DFT results

Ti$_{3}$CrSe$_{6}$S$_{2}$ (C2/m), element: Mg / r2SCAN+rVV10 / mean binding energy of Mg in the voids: 2.75 eV / mean voltage on filling with Mg: 1.38 V / swelling on filling with Mg: 8.1 % / Mg atoms taken up per formula unit: 1 / energy above rivals once filled with Mg: 25 meV per atom
Ti$_{3}$MnSe$_{6}$S$_{2}$ (C2/m), element: Mg / r2SCAN+rVV10 / mean binding energy of Mg in the voids: 2.54 eV / mean voltage on filling with Mg: 1.27 V / swelling on filling with Mg: 7.7 % / Mg atoms taken up per formula unit: 1 / energy above rivals once filled with Mg: 57 meV per atom
TiSe$_{3}$ (P2$_{1}$/m), element: Mg / r2SCAN+rVV10 / mean binding energy of Mg in the voids: 2.52 eV / mean voltage on filling with Mg: 1.26 V / swelling on filling with Mg: 27.5 % / energy above rivals once filled with Mg: 94 meV per atom
TiSe$_{2}$ (Fd-3m), element: Mg / r2SCAN+rVV10 / mean binding energy of Mg in the voids: 1.74 eV / mean voltage on filling with Mg: 0.87 V / swelling on filling with Mg: 5.7 % / Mg atoms taken up per formula unit: 0.25 / energy above rivals once filled with Mg: 43 meV per atom